DFT results

According to GLLB-SC, Zn2SiGeN4 (Pc) has an electron effective mass m* of 0.28 m_e.